With r²SCAN, we obtain for monoclinic Pt2IrRh2Co2 (space group C2/m) a shortest Co–Co distance of 2.54 angstrom, a d_NN(Co–Rh) of 2.55 angstrom, a d_NN(Co–Ir) of 2.60 angstrom and a d_NN(Ir–Pt) of 2.66 angstrom. Calculations on BaPt2Ga4 (space group Immm) with r²SCAN yield a single-crystal elastic constant C11 of 202 GPa, a single-crystal elastic constant C12 of 100 GPa, a single-crystal elastic constant C13 of 37.5 GPa, a single-crystal elastic constant C22 of 135 GPa, a single-crystal elastic constant C23 of 39.7 GPa and a single-crystal elastic constant C33 of 152 GPa.